Computed values

| Crystal | System | Method | Remark | Log10 of the rate constant of the reaction from the adsorbed state in s⁻¹ (250 °C) |
|---|---|---|---|---|
| amorphous SiO₂ with 4.1×10¹⁴ OH/cm² | reaction O-H* + Mo(cht)(CO)3 → O-Mo(CO)3(cht·H)* (Mo(cht)(CO)3 = tricarbonyl(cycloheptatriene)molybdenum) at a full inhibitor layer of butylphosphonic acid (bound by BuPO3H2 + OH* → PC4H10O3* + H2O; 3.4 per nm²), less one molecule per cell,, in-plane cell area 1.45 nm², pressure of the gas 10 Pa | transition-state theory on HSE06-D3(BJ)//r2SCAN+rVV10 | not checked against measurements; one patch of a glass that a learned potential made; the slab has a lower form; with estimated vibrations | 0.5 |